Calculated properties

* monoclinic zirconium oxide, substitutional carbon impurity at the oxygen site neighboring a substitutional silicon impurity at the zirconium site, charge +3, at a 3-fold site of O, C1 symmetry, local vibrational mode: the 2nd highest of 3, mainly a stretch of O-C: r2SCAN meta-GGA (remark: its lab check passed, but had no case like this) ω_harm 1079 cm-1, harmonic LVM frequency (defect carbon as ¹³C instead of ¹²C) 1051 cm-1, harmonic LVM frequency ω with ³⁰Si instead of ²⁸Si as the defect Si atom 1078 cm-1, harmonic vibrational frequency with ¹⁸O substituted for ¹⁶O at an O site 1.38 Å from the defect C atom 1065 cm-1